First-principles data

Crystal  Space group  System  Theory  Remark  Result  measured
GaY8Se4S3  R-3m, rhombohedral  I substitutional on Se (site 2 of 2), 1 out of 8  DFT-PBEsol  -  substitution energy E_sub 1.92 eV  -
BiCuMg14  P-6m2, hexagonal  -  DFT-r2SCAN  -  electronic DOS in a window of about ±0.4 eV centered on the Fermi energy 0.387 states/eV per atom  -
CoY6Sb2  P-62m, hexagonal  -  DFT-PBEsol  -  electronic DOS in a window of about ±0.4 eV centered on the Fermi energy 1.163 states/eV per atom  -
α-V2Cu3O8  -  Sb substitutional on vanadium, 1 out of 4  DFT-r2SCAN  -  unit-cell edge length a 5.158 Å; b-axis lattice constant 5.483 Å; cell parameter along the c axis 6.505 Å; average distance from the impurity site to the 4 nearest atoms 1.890 Å; ΔV/V (per-atom volumes) 2.546 %  -
CuTiSb  I4/mmm, tetragonal  -  r²SCAN+SOC  -  electronic DOS in a window of about ±0.4 eV centered on the Fermi energy 0.600 states/eV per atom  -
MoCr3Rh4  I4/mmm  (100) surface, 9.3 Å film  DFT-PBEsol  not the ground state; doubtful  specific surface energy 2.94 J m-2  -
VMnCsCl6  P312, trigonal  -  DFT-r2SCAN  doubtful: the run may have ended in a false, metastable or unconverged electronic or spin state  electronic DOS in a window of about ±0.2 eV centered on the Fermi energy 0.628 states/eV per atom; near-E_F spin polarization 100 %  -
Ag4SnSe5  I4/m  (001) surface, 10.9 Å film  BEEF-vdW  doubtful: it includes the strain energy of another functional's geometry  specific surface energy 0.27 J m-2  -
GaInCu2Se4  I-42m, tetragonal  Cd substitutional on Ga, 1 out of 4  PET-OMat-S (machine-learned potential)  -  substitution energy E_sub 0.35 eV  -
SnSi3C2Ge2  P3m1  Al substituting for Si (next to 3 C and 1 Ge), 1 in 12  DFT-r2SCAN  -  unit-cell edge length a 3.600 Å; cell parameter along the c axis 12.13 Å; average distance from the impurity site to the 4 nearest atoms 2.286 Å; ΔV/V (per-atom volumes) 0.118 %  -
ZrAu2Ga  Fm-3m  -  WC  -  average Fermi velocity 7.116 10⁵ m/s  -
Fe2VNb  P4/mmm, tetragonal  -  SCAN+rVV10  doubtful  electronic DOS in a window of about ±0.4 eV centered on the Fermi energy 0.805 states/eV per atom; near-E_F spin polarization 16.03 %; largest single-site spin moment (m_max) 2.165 μB  -
RhNbBaO6  P312, trigonal  -  SevenNet-0 (machine-learned potential)  -  compression modulus 75 GPa  -
AgMg2BaGe  I4mm, tetragonal  neutral Ge monovacancy, 25-site supercell  vdW-DF3-opt2  -  electronic DOS in a window of about ±0.4 eV centered on the Fermi energy 0.489 states/eV per atom  -
Sc6MoO12  R-3  Sn substituting for Sc, 1 in 18  vdW-DF-C09  -  total magnetization of the cell 1 μB; largest single-site spin moment (m_max) 0.663 μB  -
Cu3CaO4  Pm-3n, cubic  -  DFT-r2SCAN  -  electronic DOS in a window of about ±0.4 eV centered on the Fermi energy 0.394 states/eV per atom  -
CuY2Mg3  P63/mmc, hexagonal  -  DFT-r2SCAN  -  E_f -0.08 eV atom⁻¹  -
Ni5Ti3  P4/mmm, tetragonal  (110) slab, 6.5 Å slab  WC  -  electronic DOS in a window of about ±0.2 eV centered on the Fermi energy 0.793 states/eV per atom  -
Ge2As2Te5  P-3m1, trigonal  Be substitutional on As, 1 out of 8  r²SCAN+rVV10  -  calculated max. energy gap near E_F 0.293 eV; calculated HOMO-LUMO gap 0.000 eV  -
CaMg6VO8  P4/mmm  neutral V-on-Mg antisite (site 2 of 3), 32-atom cell, from the pure elements  DFT-PBEsol  -  E_form 2.55 eV  -
GeBi2Te4  C2/m  -  r²SCANh  -  calculated VBM–CBM gap 1.17 eV  GeBi2Te4 (R-3m): band gap 0.23 eV
Cs4CuAg3O4  Fmm2  -  r²SCAN+D3(BJ)  -  E_f -0.91 eV atom⁻¹  -
Hf4CuZn  P4/mcc  neutral Hf-on-Cu antisite, 24-atom cell, from the pure elements  r²SCAN+D3(BJ)  -  E_form 1.16 eV  -
Pt2CoW  I4/mmm, tetragonal  -  DFT-r2SCAN  -  unit-cell edge length a 3.801 Å; cell parameter along the c axis 7.859 Å; D_calc 18.51 g/cm³; mean distance to the closest neighbouring atom 2.688 Å; minimum nearest-neighbour distance 2.688 Å  -
PtTa  P4/mmm, tetragonal  (110) slab, 5.9 Å slab  DFT-HSE06  -  vacuum work function 4.55 eV  -
YIrAl4Si2  P4/mmm  Ge substituting for Al, 1 in 16  OFR2  -  electronic DOS in a window of about ±0.4 eV centered on the Fermi energy 0.295 states/eV per atom  -
Ga3CoSc3Ge2  P31m, trigonal  Al substitutional on Ge, 1 out of 6  DFT-HSE06  doubtful: it includes the strain energy of another functional's geometry  substitution energy E_sub 0.67 eV  -
3R-MoS2  -  vanadium substitutional on Mo, 1 out of 12  r²SCAN+D3(BJ)  -  substitution energy E_sub -0.06 eV  -
NiCo4Si5  P4/m, tetragonal  Ag substitutional on Ni, 1 out of 4  DFT-r2SCAN  doubtful: the cells may differ in a second way, such as a distortion that only some of them made, so their differences needn't come from the stated change  unit-cell edge length a 6.391 Å; cell parameter along the c axis 2.640 Å; average distance from the impurity site to the 14 nearest atoms 2.685 Å; ΔV/V (per-atom volumes) 2.251 %  -
Pt4Si  P4/nmm, tetragonal  neutral interstitial H, 40-site supercell  OFR2  -  electronic DOS in a window of about ±0.4 eV centered on the Fermi energy 0.585 states/eV per atom  -
HfPdSb  Pnma  -  MS-PBEl  -  electronic DOS in a window of about ±0.4 eV centered on the Fermi energy 0.415 states/eV per atom  -
ordered Mg0.2Cd0.8Te  R3m, rhombohedral  (11-20) slab, 6.9 Å slab  PBEsol+D3  doubtful: it includes the strain energy of another functional's geometry  specific surface energy 0.47 J m-2  -